| formula | symmetry | method | result |
|---|---|---|---|
| Gd-Co-Ni compound Gd₃CoNi | C2/m, monoclinic | r2SCAN meta-GGA | unscreened Drude plasma frequency ħω_p 2.54 eV; lowest principal unscreened plasma frequency 2.09 eV; lowest plasmon frequency 12.74 eV; plasmonic quality factor −ε_1/ε_2 at 633 nm 0.06; total solar absorptance of an opaque surface 44 %; fraction of daylight transmitted by a 10-nm-thick film 26 % |
| Y4AuSeS2 | P2/m | r2SCAN meta-GGA | unscreened Drude plasma frequency ħω_p 3.24 eV; lowest principal unscreened plasma frequency 2.77 eV; lowest plasmon frequency 12.77 eV; plasmonic quality factor −ε_1/ε_2 at 633 nm 0.17; total solar absorptance of an opaque surface 50 %; fraction of daylight transmitted by a 10-nm-thick film 46 % |
| Ca-Ir-In compound Ca₂Ir₂In₃ | C2/m, monoclinic | r2SCAN meta-GGA | unscreened Drude plasma frequency ħω_p 3.68 eV; lowest principal unscreened plasma frequency 2.64 eV; lowest plasmon frequency 12.42 eV; plasmonic quality factor −ε_1/ε_2 at 633 nm 0.21; total solar absorptance of an opaque surface 44 %; fraction of daylight transmitted by a 10-nm-thick film 36 % |
| Sr-Cu-Au-Zn compound SrCuAu₄Zn₂ | R-3m, rhombohedral | r2SCAN meta-GGA | unscreened Drude plasma frequency ħω_p 5.82 eV; lowest principal unscreened plasma frequency 3.10 eV; plasmonic quality factor −ε_1/ε_2 at 633 nm 0.85; total solar absorptance of an opaque surface 27 %; fraction of daylight transmitted by a 10-nm-thick film 27 %; hyperbolic window width 0.00 eV |
| Pd-Ag compound Pd₂Ag | I4/mmm, tetragonal | r2SCAN meta-GGA | unscreened Drude plasma frequency ħω_p 5.86 eV; lowest principal unscreened plasma frequency 5.29 eV; lowest plasmon frequency 7.09 eV; plasmonic quality factor −ε_1/ε_2 at 633 nm 0.59; total solar absorptance of an opaque surface 32 %; fraction of daylight transmitted by a 10-nm-thick film 28 % |
| MnPt2Zn | P4/mmm | r2SCAN meta-GGA | unscreened Drude plasma frequency ħω_p 5.20 eV; lowest principal unscreened plasma frequency 4.67 eV; plasmonic quality factor −ε_1/ε_2 at 633 nm 0.22; total solar absorptance of an opaque surface 38 %; fraction of daylight transmitted by a 10-nm-thick film 25 %; hyperbolic window width 0.00 eV |
| Pd₃Pt₄Sb (palladium platinum antimonide) | I4/mmm, tetragonal | r2SCAN meta-GGA | unscreened Drude plasma frequency ħω_p 3.19 eV; lowest principal unscreened plasma frequency 2.94 eV; lowest plasmon frequency 23.16 eV; plasmonic quality factor −ε_1/ε_2 at 633 nm 0.49; total solar absorptance of an opaque surface 31 %; fraction of daylight transmitted by a 10-nm-thick film 20 % |
| V-Mn-Ru-Ga compound VMnRuGa | F-43m, cubic | r2SCAN meta-GGA | unscreened Drude plasma frequency ħω_p 1.93 eV; lowest plasmon frequency 7.35 eV; total solar absorptance of an opaque surface 42 %; fraction of daylight transmitted by a 10-nm-thick film 16 %; average interband contribution to Im(ε) in the 800–2500 nm range 42 |
| MnAuAl | P63/mmc | r2SCAN meta-GGA | unscreened Drude plasma frequency ħω_p 3.76 eV; lowest plasmon frequency 14.44 eV; total solar absorptance of an opaque surface 42 %; fraction of daylight transmitted by a 10-nm-thick film 21 %; average interband contribution to Im(ε) in the 800–2500 nm range 35 |
| Co-Cu-Be compound CoCu₃Be₄ | P4/mmm, tetragonal | r2SCAN meta-GGA | unscreened Drude plasma frequency ħω_p 6.57 eV; lowest principal unscreened plasma frequency 5.17 eV; lowest plasmon frequency 17.60 eV; plasmonic quality factor −ε_1/ε_2 at 633 nm 1.2; total solar absorptance of an opaque surface 26 %; fraction of daylight transmitted by a 10-nm-thick film 32 % |
| La₂ScSnC (lanthanum scandium tin carbide) | P4/mmm, tetragonal | r2SCAN meta-GGA | unscreened Drude plasma frequency ħω_p 2.81 eV; lowest principal unscreened plasma frequency 2.69 eV; lowest plasmon frequency 12.72 eV; total solar absorptance of an opaque surface 53 %; fraction of daylight transmitted by a 10-nm-thick film 29 %; hyperbolic window width 0.00 eV |
| La-Ni-Rh compound LaNi₄Rh | Cmmm, orthorhombic | r2SCAN meta-GGA | unscreened Drude plasma frequency ħω_p 3.76 eV; lowest principal unscreened plasma frequency 3.57 eV; lowest plasmon frequency 8.59 eV; plasmonic quality factor −ε_1/ε_2 at 633 nm 0.20; total solar absorptance of an opaque surface 37 %; fraction of daylight transmitted by a 10-nm-thick film 19 % |
| Ta-Ru-Rh compound Ta₂Ru₅Rh | Pbam, orthorhombic | r2SCAN meta-GGA | unscreened Drude plasma frequency ħω_p 6.10 eV; lowest principal unscreened plasma frequency 5.82 eV; lowest plasmon frequency 10.40 eV; plasmonic quality factor −ε_1/ε_2 at 633 nm 0.07; total solar absorptance of an opaque surface 31 %; fraction of daylight transmitted by a 10-nm-thick film 18 % |
| Ca-Pd-Al compound CaPd₂Al₂ | I4/mmm, tetragonal | r2SCAN meta-GGA | unscreened Drude plasma frequency ħω_p 5.83 eV; lowest principal unscreened plasma frequency 4.30 eV; lowest plasmon frequency 11.43 eV; plasmonic quality factor −ε_1/ε_2 at 633 nm 1.6; total solar absorptance of an opaque surface 24 %; fraction of daylight transmitted by a 10-nm-thick film 44 % |
| Hf3Cu2Zn9 | Immm | r2SCAN meta-GGA | unscreened Drude plasma frequency ħω_p 3.79 eV; lowest principal unscreened plasma frequency 3.28 eV; lowest plasmon frequency 14.30 eV; plasmonic quality factor −ε_1/ε_2 at 633 nm 0.28; total solar absorptance of an opaque surface 40 %; fraction of daylight transmitted by a 10-nm-thick film 32 % |
| Zr₅Al₃N (zirconium aluminum nitride) | P6₃/mcm, hexagonal | r2SCAN meta-GGA | unscreened Drude plasma frequency ħω_p 2.77 eV; lowest principal unscreened plasma frequency 1.85 eV; lowest plasmon frequency 16.19 eV; plasmonic quality factor −ε_1/ε_2 at 633 nm 0.07; total solar absorptance of an opaque surface 44 %; fraction of daylight transmitted by a 10-nm-thick film 26 % |
| Nb-Rh-Pt compound Nb₁₄RhPt | Cmmm, orthorhombic | r2SCAN meta-GGA | unscreened Drude plasma frequency ħω_p 5.36 eV; lowest principal unscreened plasma frequency 4.67 eV; lowest plasmon frequency 11.30 eV; plasmonic quality factor −ε_1/ε_2 at 633 nm 0.44; total solar absorptance of an opaque surface 30 %; fraction of daylight transmitted by a 10-nm-thick film 18 % |
| LaIr4Zn | P-6m2 | r2SCAN meta-GGA | unscreened Drude plasma frequency ħω_p 3.40 eV; lowest principal unscreened plasma frequency 2.71 eV; lowest plasmon frequency 14.24 eV; plasmonic quality factor −ε_1/ε_2 at 633 nm 0.22; total solar absorptance of an opaque surface 37 %; fraction of daylight transmitted by a 10-nm-thick film 20 % |
| SrNi₂B₂ (strontium nickel boride) | Cmcm, orthorhombic | r2SCAN meta-GGA | unscreened Drude plasma frequency ħω_p 2.32 eV; lowest principal unscreened plasma frequency 0.95 eV; lowest plasmon frequency 9.26 eV; total solar absorptance of an opaque surface 60 %; fraction of daylight transmitted by a 10-nm-thick film 27 %; hyperbolic window width 0.43 eV |
| Ba-Pd-Au compound Ba₂Pd₂Au | C2/m, monoclinic | r2SCAN meta-GGA | unscreened Drude plasma frequency ħω_p 2.29 eV; lowest principal unscreened plasma frequency 1.72 eV; lowest plasmon frequency 20.24 eV; total solar absorptance of an opaque surface 55 %; fraction of daylight transmitted by a 10-nm-thick film 38 %; hyperbolic window width 0.00 eV |
| Y-Mg compound Y₄Mg | I4/mmm, tetragonal | r2SCAN meta-GGA | unscreened Drude plasma frequency ħω_p 2.76 eV; lowest principal unscreened plasma frequency 1.38 eV; lowest plasmon frequency 11.92 eV; total solar absorptance of an opaque surface 45 %; fraction of daylight transmitted by a 10-nm-thick film 28 %; hyperbolic window width 0.00 eV |
| ScFe5 | F-43m | r2SCAN meta-GGA | unscreened Drude plasma frequency ħω_p 3.67 eV; lowest plasmon frequency 9.51 eV; plasmonic quality factor −ε_1/ε_2 at 633 nm 0.27; total solar absorptance of an opaque surface 39 %; fraction of daylight transmitted by a 10-nm-thick film 22 %; average interband contribution to Im(ε) in the 800–2500 nm range 44 |
| Ba-Au-Zn compound Ba₅AuZn₄ | P4/mmm, tetragonal | r2SCAN meta-GGA | unscreened Drude plasma frequency ħω_p 4.27 eV; lowest principal unscreened plasma frequency 3.97 eV; lowest plasmon frequency 8.56 eV; plasmonic quality factor −ε_1/ε_2 at 633 nm 0.23; total solar absorptance of an opaque surface 37 %; fraction of daylight transmitted by a 10-nm-thick film 37 % |
| La-Mg-Al compound LaMg₁₄Al | P-6m2, hexagonal | r2SCAN meta-GGA | unscreened Drude plasma frequency ħω_p 3.75 eV; lowest principal unscreened plasma frequency 2.87 eV; lowest plasmon frequency 11.08 eV; plasmonic quality factor −ε_1/ε_2 at 633 nm 1.4; total solar absorptance of an opaque surface 18 %; fraction of daylight transmitted by a 10-nm-thick film 20 % |
| SnSiP₃ | Pnma, orthorhombic | r2SCAN meta-GGA | unscreened Drude plasma frequency ħω_p 3.09 eV; lowest principal unscreened plasma frequency 2.60 eV; lowest plasmon frequency 17.66 eV; total solar absorptance of an opaque surface 57 %; fraction of daylight transmitted by a 10-nm-thick film 32 %; hyperbolic window width 0.00 eV |
| Ti2Pt2In | P42/mnm | r2SCAN meta-GGA | unscreened Drude plasma frequency ħω_p 3.08 eV; lowest principal unscreened plasma frequency 2.30 eV; lowest plasmon frequency 11.97 eV; plasmonic quality factor −ε_1/ε_2 at 633 nm 0.11; total solar absorptance of an opaque surface 40 %; fraction of daylight transmitted by a 10-nm-thick film 19 % |
| TaTeS | P21/m | r2SCAN+rVV10 | unscreened Drude plasma frequency ħω_p 2.88 eV; lowest principal unscreened plasma frequency 1.57 eV; lowest plasmon frequency 20.13 eV; total solar absorptance of an opaque surface 59 %; fraction of daylight transmitted by a 10-nm-thick film 54 %; hyperbolic window width 0.00 eV |
| Cr-Mn-Ga compound CrMnGa | I4mm, tetragonal | r2SCAN meta-GGA | unscreened Drude plasma frequency ħω_p 3.58 eV; lowest principal unscreened plasma frequency 2.34 eV; lowest plasmon frequency 15.41 eV; total solar absorptance of an opaque surface 44 %; fraction of daylight transmitted by a 10-nm-thick film 23 %; hyperbolic window width 0.00 eV |
| La-Co-Ga compound LaCoGa₄ | Cmcm, orthorhombic | r2SCAN meta-GGA | unscreened Drude plasma frequency ħω_p 4.25 eV; lowest principal unscreened plasma frequency 2.70 eV; lowest plasmon frequency 14.19 eV; plasmonic quality factor −ε_1/ε_2 at 633 nm 0.07; total solar absorptance of an opaque surface 37 %; fraction of daylight transmitted by a 10-nm-thick film 18 % |
| TiRhPdAu | Pmmm | r2SCAN meta-GGA | unscreened Drude plasma frequency ħω_p 2.55 eV; lowest principal unscreened plasma frequency 2.36 eV; lowest plasmon frequency 20.37 eV; total solar absorptance of an opaque surface 36 %; fraction of daylight transmitted by a 10-nm-thick film 7 %; hyperbolic window width 0.00 eV |
| NaAg₂PtBr₈ (sodium silver platinum bromide) | P2/m, monoclinic | r2SCAN+rVV10 | unscreened Drude plasma frequency ħω_p 1.34 eV; lowest principal unscreened plasma frequency 0.46 eV; lowest plasmon frequency 1.01 eV; spectral width of the transmission window above the plasmon 0.00 eV; total solar absorptance of an opaque surface 80 %; fraction of daylight transmitted by a 10-nm-thick film 71 % |
| Ta-Nb-W compound Ta₂Nb₅W | I4/mmm, tetragonal | r2SCAN meta-GGA | unscreened Drude plasma frequency ħω_p 7.63 eV; lowest principal unscreened plasma frequency 6.88 eV; lowest plasmon frequency 11.51 eV; plasmonic quality factor −ε_1/ε_2 at 633 nm 0.04; total solar absorptance of an opaque surface 32 %; fraction of daylight transmitted by a 10-nm-thick film 23 % |